DFT results

- YSc$_{2}$AlO (P4/mmm, tetragonal): r²SCAN interband ε2 (0.5 eV) 0.11, interband ε2 (0.75 eV) 6.2, interband ε2 (1 eV) 13, interband ε2 (1.25 eV) 18, interband ε2 (1.5 eV) 24, interband ε2 (2 eV) 26
- BaIn$_{3}$Sn$_{2}$ (C2/m, monoclinic): r²SCAN interband ε2 (3 eV) 16, interband ε2 (5 eV) 4.3